First-principles data

At the rev-vdW-DF2 level, CH2C(O)O adsorbed on Rh(211) shows a shortest interfacial C–Rh bond, adsorbate C to surface Rh of 2.16 Å, a shortest interfacial O–Rh bond, adsorbate O to surface Rh of 2.06 Å, a C–H bond length in the adsorbate of 1.10 Å, a length of the C–C bond in the adsorbed state of 1.47 Å and a C–O bond length in the adsorbate of 1.29 Å.